First-principles data

Ta (Im-3m), (110) surface by r2SCAN meta-GGA -> work function 4.85 eV [measured: work function = 4.74 eV (single crystal, (110) face, recommended from several methods)]
MgZn3S4 (R-3) by r2SCAN meta-GGA -> shear modulus 35 GPa, Young's modulus 91 GPa
CdMn2S3 (#9) by r2SCAN meta-GGA -> shear modulus 18 GPa, Young's modulus 48 GPa
BiAlO3 (#19), non-spin-polarized by r2SCAN meta-GGA -> theoretical band gap 3.45 eV